First-principles data

Al2O3 on 4H-SiC(0001), Al atom (bonded to 2 O at 1.77 to 1.79 Å, 1 C at 1.97 Å and 1 Al at 2.59 Å; 2.0 Å from the defect's centre; 1.1 Å into the amorphous Al2O3 from the interface at the C face (000-1) of 4H-SiC) at an O vacancy (charge -1; spin moment 1 μB; 1.8 Å into the amorphous Al2O3 from the interface at the C face (000-1) of 4H-SiC) in a stack by hybrid DFT (HSE06) (remark: one small model of the interface) => IAO partial charge on Al in the ground state 0.90 e
clean (110) surface of IrO₂, etch step *Ir + *OH + HF(g) → *Ir-F + H2O(g) (HF turning OH into H2O; once the site has reacted with 1 HF), 1.20 nm² cell by r2SCAN+rVV10 (remark: not checked against measurements; the saddle covers only part of the step) => activation barrier relative to the adsorbed state 0.12 eV, energy of the TS referenced to the separated reactants -1.10 eV
Al(CH3CH(CH2)CH3)2(Me-amd) adsorbed on Al/Rh-terminated RhAl(110), Me-amd: N,N'-dimethylacetamidinate by detailed balance with unit sticking on r2SCAN+rVV10//rev-vdW-DF2 (remark: the same calculation in rev-vdW-DF2 missed its lab check on binding energies) => lg(k_des/s⁻¹) at T = 300 °C 1.1
reactant complex of the gas-phase ligand exchange TiHCpCl2 + BH3 → TiH2CpCl + BH2Cl, singlet by ωB97X-D3(BJ) => S − S(separated reactants) at 298 K and 1 bar -162.7 J/(mol K), internuclear distance R(Ti–B) of the additional bond between the two reactant fragments 2.14 Å, Mayer bond order for the additional inter-reactant Ti-B bond 0.67, internuclear distance R(Ti–H) of the additional bond between the two reactant fragments 2.07 Å, Mayer bond order for the additional inter-reactant Ti-H bond 0.21, internuclear distance R(H–B) of the additional bond between the two reactant fragments 1.26 Å
oxygen vacancy with incorporated nitrogen near the interface between amorphous HfO₂ and the amorphous In₂O₃ beneath it, 2.0 Å into the amorphous HfO2 from interface 1 by HISS (remark: one site in one model; a lower state of another sort isn't counted; a lower structure may be missing; not checked against measurements) => energy required to remove the N atom to a free atom, with the Fermi level at the CBM of amorphous In₂O₃ 3.43 eV
ZB InP, Ga substitutional on P (GaP), charge -1, spin 1/2, about C1 symmetry, nucleus: In with 1 Ga at 2.53 Å and 3 P at 2.57 to 2.61 Å, 2.53 Å from the atom with the most spin by r2SCAN on HSE06 geometries => net unpaired spin inside the atomic Voronoi polyhedron 0.025 electrons
polar Pca2₁ phase of Hf₀.₅Zr₀.₅O₂ with 6.25 cat.% Ba and compensating vacancies on 3.12% of O sites, (001) film at +2% biaxial strain, one quasi-random Hf15Zr15Ba2O62 cell, uniform polarization reversal with oxygen crossing the cation planes, through Pbcm by r2SCAN+rVV10 => transition-state cell volume normalised by the number of cation sites 34.32 Å³, calculated energy band gap (at the transition state) 3.86 eV
shorted metal-ferroelectric-metal structure of Pca2_1 Hf₀.₅Zr₀.₅O₂(001) with Ti-terminated TiN(111) as top and bottom electrodes, 8 cation planes thick, ordered alloy, rock-salt TiN strained to fit the film, abrupt single-domain model, polarization counted from cubic fluorite, with V in place of all the outermost cations and 1/2 O added for each outermost cation at its top interface, polarized toward the top interface by r2SCAN+rVV10 (remark: the same calculation in HSE06 missed its lab check; sensitive to spin) => Φn (P pointing away from the interface) 1.05 eV, φBn at the interface where P points from the film into the electrode 1.91 eV, hole Schottky barrier height with polarization pointing away from the interface 3.58 eV, hole Schottky barrier height with polarization pointing toward the interface 2.72 eV
cubic In₂O₃, N–Mo complex (NO–MoIn), charge +2, C1 symmetry, local vibrational mode: the 2nd highest of 4 found about its light atoms, mostly of atoms other than the defect's N by DFT (r2SCAN) => squared amplitude of the normalised mass-weighted eigenvector on one O atom at a distance of 2.64 Å from the defect N 0.41, fractional contribution to the mode kinetic energy from an O atom in the neighbourhood of the defect 0.14, squared amplitude of the normalised mass-weighted eigenvector on one O atom at a distance of 2.85 Å from the defect N 0.12, squared amplitude of the normalized mass-weighted eigenvector on a Mo atom 1.75 Å from the defect N 0.04, squared amplitude of the normalised mass-weighted eigenvector on one O atom at a distance of 2.73 Å from the defect N 0.03
hydroxylated (1̄11) surface of monoclinic HfO₂ (2.3 terminal OH/nm², 2.3 bridging OH/nm², 2.3 H₂O/nm²), Al atom (in C4H10AlO; bonded to O and C, and to 2 O of the surface) of the adsorbed product of the step O-H* + AlMe2(OiPr) → O-AlMe(OiPr)* + CH4, coverage 0.76 per nm² by HSE06 ΔSCF on r2SCAN+rVV10 geometries (remark: its lab check passed, but had no case like this; its calibration, in a metal, may not carry over; the product may have lower forms) => Al 2p3/2 binding energy (referenced to the vacuum level of the adsorbate-free surface, calibrated to one measured line) 78.81 eV
Co (Fm3̄m), Mn_Co + H_i defect complex, 108-site supercell, 3.95 Å apart, sharing 1 host neighbour, H beside 6 Co by DFT (r2SCAN) (remark: not checked against measurements; r2SCAN overstates cobalt's moment) => binding energy Eb (positive values indicate an attractive interaction) 0.010 eV
a single Co adatom on Al(111) under 1.5% of biaxial compression by transition-state theory on r2SCAN+rVV10 (remark: not checked against measurements; the adatom is metastable, as it's lower once it enters or rearranges the surface; functionals disagree on its spin; only a scale, as the barrier is under 3 kT) => adatom hop rate per path along the easy diffusion direction at 250 °C 2.3e+11 s⁻¹, adatom hop rate per path along the easy diffusion direction at 400 °C 4.3e+11 s⁻¹
the reaction Ir(C2H4)2(acac)(g) + 43/2 O3(g) → Ir(s) + 7 CO2(g) + 2 CO(g) + 43/2 O2(g) + 15/2 H2O(g), acac: acetylacetonate by r2SCAN+rVV10//rev-vdW-DF2 (remark: this method missed its lab check, putting depositions too far uphill) => reaction energy without zero-point or thermal corrections -81.42 eV, Gibbs free energy change at 200 °C for gaseous reactants and products each at 1 bar -92.03 eV, Gibbs free energy change at 300 °C for gaseous reactants and products each at 1 bar -94.28 eV, Gibbs free energy change at 400 °C for gaseous reactants and products each at 1 bar -96.48 eV
one O atom on free-standing monolayer 1H-MoS₂ with a double S vacancy spanning both faces at minimum separation by rev-vdW-DF2 on r2SCAN+rVV10 geometries (remark: barely checked against measurements) => energy released on binding the free atom at its most stable site 7.31 eV, relative energy at the most stable site, ½ O₂ reference -4.24 eV, change in adsorption energy from the pristine sheet to the deepest site, negative if more strongly bound -3.68 eV
polar orthorhombic (Pca21) Hf₀.₅Zr₀.₅O₂ with La on 6.25% of the cation sites and Ta on 6.25% of the cation sites, (001) film at 0% biaxial strain, one quasi-random Hf14Zr14La2Ta2O64 cell, uniform polarization reversal with the polar and spacer layers swapping roles by r2SCAN+rVV10 (remark: not checked against measurements) => activation barrier for ferroelectric switching 43.5 meV per formula unit, energy of the polarization-reversed state with respect to the starting state, for a fixed dopant arrangement -4.5 meV per formula unit, half of the polarisation reversal 2P_s along the c-axis 51.4 μC/cm2
the reaction MoBr4* → MoBr3* + Br* on Si-terminated Mo3Si(110) precovered with 8.9 Si per nm², 1.35 nm² cell by rev-vdW-DF2 (remark: the saddle has no imaginary mode on a rigid slab) => length of the breaking Mo-Br bond in the transition state 3.06 Å, total net Bader charge of the adsorbed species in the TS geometry -1.27 e, ZPE(TS) − ZPE(reactant state) 0.00 eV
TiN (Fm-3m), P trapped at a vacancy of N, P next to 6 Ti by r2SCAN+rVV10 on rescaled r2SCAN geometries (remark: not checked against measurements; the small cell strains the interstitial, raising its energy) => binding energy of interstitial phosphorus to the vacancy excluding ZPE (positive for attraction) 7.11 eV, energy released when the vacancy captures an interstitial P atom (positive if exothermic, with r²SCAN zero-point correction) 7.11 eV
gaseous HfCl(NH2), name: amidochlorohafnium by G0W0@ωB97X-D3(BJ)//ωB97X-D3(BJ) (remark: not checked against measurements; the spin-orbit correction may lower a closed shell slightly too much) => binding energy of the occupied level numbered 7 from the HOMO, degenerate sets counted once 24.2 eV, binding energy of the occupied level numbered 8 from the HOMO, degenerate sets counted once 26.4 eV
underdense amorphous InGaZnO₄ of density 4.75 g/cm³, O atom (bonded to 2 In, 1 Ga and 1 Zn; 3.08 Å from the defect) at an O vacancy holding one H (charge -1; as H on metal; the missing O was bonded to 3 In; nearest metals In at 1.7 Å, In at 1.7 Å, In at 2.2 Å, Zn at 3.1 Å and Zn at 3.3 Å) by HSE06 on r2SCAN geometries (remark: such values missed their lab check; a learned potential made the glass; it may ionize in a larger cell; metals trap two of the electrons, and in HSE06 such forms are almost never as stable as charge +1; the sign means little, as η is near 1) => ¹⁷O quadrupole coupling constant (C_Q) -2.87 MHz
layered hexagonal AlN, held flat, with Zr substituted on 6.25% of cation sites and 2.08% of cation sites left vacant for charge compensation, clamped to the wurtzite phase's (0001) plane at -3% biaxial strain, one quasi-random Al44Zr3N48 cell by DFT (r2SCAN) (remark: not checked against measurements) => cell length a 3.058 Å, unit-cell edge c 4.690 Å
surface reaction (CH₃)₃CNH₂_ads → CH₃C(CH₂)(CH₃)NH₂_ads + H_ads on single-crystal Pt(111) by optB88-vdW//rev-vdW-DF2 (remark: the same calculation in rev-vdW-DF2 missed its lab check) => ETS − EIS, with the adsorbed reactant as initial state 0.96 eV, transition-state energy relative to the gas-phase reactant -0.65 eV
Mo(110) (clean), band of the antisymmetric Mo-O stretch of O bonded to C and three Mo (one mode per cell) at the reacting site before the step OMe* → H2C=O* + H* (earlier: OMe is adsorbed alone), 1.1 nm² cell by r2SCAN+rVV10 (remark: not checked against measurements) => integrated IR absorption intensity per cell, polarised along the surface normal 0.0 km/mol
Mg at the (112̄3)[11̄00] symmetric tilt boundary in hexagonal close-packed Ru, substituting for Ru, 1.21 solute atoms per nm² by r2SCAN + Landauer transport (remark: this method missed its lab check on pure metals' clean boundaries; may not be converged) => additional specific resistance due to the solute 0.016 fΩ m², resistance–area product (RA) 0.665 fΩ m², mean electron reflectance 53.7 %, Landauer G/A 0.8069 ×10¹⁵ S/m²
WC (P6̄m2), N diffusing interstitially, at rest N takes a site of C and pushes that atom out, at the highest saddle for diffusion in three dimensions, N next to 1 C and 1 W by DFT (r2SCAN) => Bader charge on N -1.29 e, V_Bader(N) 7.4 Å³